At the HISS level, the (010) facet of Cu<sub>2</sub>O<sub>3</sub> (No. 43) (14.9 Å slab) shows a calculated bandgap of 1.98 eV.
According to PBEsol+DMFT, AgNiLaSi<sub>2</sub> (No. 129) has a calculated bandgap of 0.00 eV.
At the LDA level, InKI<sub>3</sub> (No. 146) shows a calculated bandgap of 0.82 eV.
According to HSE06, the (100) facet of ordered FrBr<sub>0.8</sub>I<sub>0.2</sub> (No. 71) (5.2 Å slab) has a calculated bandgap of 4.38 eV.
At the r2SCAN0 level, Ga<sub>3</sub>Al<sub>5</sub>N<sub>4</sub>P<sub>4</sub> (No. 1) shows a calculated bandgap of 1.98 eV.
At the HSE06 level, BaSb<sub>2</sub>O<sub>6</sub> (No. 162) shows a calculated bandgap of 4.83 eV.
At the HSEsol level, the (110) facet of Ni<sub>3</sub>Co<sub>2</sub> (No. 139) (5.2 Å slab) shows a calculated bandgap of 0.00 eV.
At the HSE06 level, ZnCu<sub>2</sub>Au (No. 119) shows a calculated bandgap of 0.00 eV.
At the HISS level, CoRh<sub>4</sub> (No. 87) shows a calculated bandgap of 0.00 eV.
At the HSE12 level, a slab cut parallel to the (0001) plane of Ba (~14 Å thick, outermost Ba replaced by Sr) shows a calculated bandgap of 0.00 eV.
At the SOGGA level, InZnNO (No. 29) (remark: doubtful: the gap is so narrow that the bands may be crossed or inverted) shows a calculated bandgap of 0.09 eV.
According to HSE06, CdK<sub>2</sub>GeSe<sub>4</sub> (No. 82) has a calculated bandgap of 2.53 eV.
According to HSE06, the (010) facet of Ga<sub>3</sub>In<sub>2</sub>P<sub>2</sub>Sb<sub>3</sub> (No. 8) (8.5 Å slab) has a calculated bandgap of 1.51 eV.
According to HISS, ZnKP (No. 194) has a calculated bandgap of 1.98 eV.
At the HSE06 level, the (110) surface of SrCaPdGa (Amm2) (10.7 Å film) shows a calculated bandgap of 0.00 eV.
According to HSE06, the (110) facet of CuAg (No. 123) (6.1 Å slab) has a calculated bandgap of 0.00 eV.